First-principles data

We ran DFT (PBE) on a (111)-oriented film of NiCu₂ intermetallic (ca. 13 Å thick, outermost copper exchanged for vanadium) and found that its net spin moment is 0.35 μB per atom.

We ran DFT (PBE) on CrGaS₂Br₂ in Pmm2 and found that its net spin moment is 0.50 μB per atom.

When CuAu-type NiPt(1 1 0) (11.5 Å thick layer) is calculated with DFT-LDA, the net spin moment is 0.53 μB per atom.

When CsCl-type VFe(1 1 0) (8.0 Å thick layer) is calculated with DFT-LDA, the net spin moment is 0.04 μB per atom.

We ran DFT (PBEsol) on titanium indium oxide (TiIn₃O₆) in R3 and found that its net spin moment is 0.05 μB per atom.

When a (010)-oriented film of CrAs (chromium monoarsenide) (ca. 7 Å thick, outermost arsenic exchanged for antimony) is calculated with DFT-LDA, the net spin moment is 1.34 μB per atom.

We ran DFT (PBEsol) on Co₃AlFe₂ intermetallic in P-3m1 and found that its net spin moment is 1.63 μB per atom.

When the (1 1 0) surface plane of IrCo₂Ni intermetallic in Pmmm (6.3 Å thick layer) is calculated with r2SCAN meta-GGA (remark: not the ground state), the net spin moment is 1.42 μB per atom.